First-principles data

crystal & symmetry & case & theory & result \\
\hline
Mn5Ga2Si & I4/mmm, #139 & - & r2SCAN meta-GGA & absorption cross section per unit volume of a small sphere in water from 400 to 700 nm 13 μm²/μm³; absorption cross section per unit volume of a small sphere in water from 700 to 1350 nm 5.6 μm²/μm³ \\
Pd6AgAu5 & P2/m & - & r2SCAN meta-GGA & electron occupation of the 4d subshell per palladium atom 9.4; DOS-weighted average of E − E_F over occupied Pd 4d states -2.01 eV; electron occupation of the 4d subshell per silver atom 9.8; DOS-weighted average of E − E_F over occupied Ag 4d states -4.18 eV; electron occupation of the 5d subshell per gold atom 9.7; DOS-weighted average of E − E_F over occupied Au 5d states -3.99 eV \\
Ta6Ru5Rh & C2/m, #12 & - & r2SCAN meta-GGA & stiffness matrix element C11 393 GPa; stiffness matrix element C12 209 GPa; stiffness matrix element C13 198 GPa; stiffness matrix element C22 382 GPa; stiffness matrix element C23 193 GPa; stiffness matrix element C33 420 GPa \\
LaRuZn & P2_1/c, #14 & ruthenium-99 Mössbauer spectra & r2SCAN meta-GGA & Ru isomer shift relative to Ru metal -0.04 mm/s; Ru quadrupole coupling constant 0.72 mm/s; EFG tensor eigenvalue V_zz for Ru 9.36 ×10²¹ V/m²; EFG asymmetry (Ru) 0.63 \\